## La8Sb5Te (I-4, no. 82), neutral La-site vacancy (site 1 of 2), supercell size: 28 atoms
r2SCAN+D3(BJ) results
DOS near EF (about ±0.4 eV): 0.860 states/eV per atom

## Ag12AlGa5 (P-62m, no. 189)
HSE12s results
DOS near EF (about ±0.4 eV): 0.278 states/eV per atom

## Mg5Pt6Al (Immm, no. 71)
SCAN+rVV10 results
DOS near EF (about ±0.4 eV): 0.212 states/eV per atom

## V3Mo4 (R-3, no. 148), Mo-site Fe (next to 2 Mo and 6 V), 1-in-16 replacement
HSE06 results
DOS near EF (about ±0.4 eV): 0.501 states/eV per atom

## LaNi6Si4 (P-6m2, no. 187), neutral Ni-site vacancy (12-fold site), supercell size: 33 atoms
HSE06 results
DOS near EF (about ±0.4 eV): 0.430 states/eV per atom

## IrRh2Zn (I-4m2, no. 119), neutral Rh-site vacancy (site 2 of 2), supercell size: 32 atoms
HSE06 results
remark: doubtful: the average over energy may be far from the value at the Fermi level itself, and can even change the other way
DOS near EF (about ±0.4 eV): 0.640 states/eV per atom

## Zr3ZnO (Cmcm, no. 63)
AM05 results
DOS near EF (about ±0.4 eV): 0.709 states/eV per atom

## AuBiAs (P213)
r2SCAN+rVV10 results
DOS near EF (about ±0.4 eV): 0.410 states/eV per atom